Computed values

compound	space group	system	functional	remark	result
As2Se3	C2/m	Sr on As's site, on the 4i site with 3 Se neighbours at a mean 2.47 Å, with the pure elements as reservoirs	rev-vdW-DF2 with HSE06 band edges	not checked against measurements	formation energy (EF = Eg/2) -3.22 eV; equilibrium charge state for a mid-gap Fermi level -1 e
rhombohedral perovskite LaAlO₃	-	point defect Coᵢ, μi = μi(pure element) for every species	HSE06	a lower state may be missing; a hybrid suits this metal reservoir poorly; not checked against measurements	formation energy (EF = Eg/2) 3.81 eV; equilibrium charge state for a mid-gap Fermi level 1 e; E_f(q = +3, EF = E_VBM) -1.91 eV; E_f(q = +2, EF = E_VBM) -1.10 eV; E_f(q = +1, EF = E_VBM) 1.07 eV; E_f(q = 0, EF = E_VBM) 5.30 eV
cubic La₂O₃	Ia3̄, #206	point defect Naᵢ, μi = μi(pure element) for every species	r2SCAN with HSE06 band edges	a lower state may be missing; not checked against measurements	formation energy (EF = Eg/2) -0.07 eV; equilibrium charge state for a mid-gap Fermi level 1 e
Pb₂ZrTiO₆	R3m, #160	point defect Fe_Pb, 3a site, 9-fold coordinated by O, average neighbour distance 2.77 Å, with elemental reservoirs	rev-vdW-DF2 with HSE06 band edges	a lower state may be missing; not checked against measurements	formation energy (EF = Eg/2) 1.22 eV; equilibrium charge state for a mid-gap Fermi level 1 e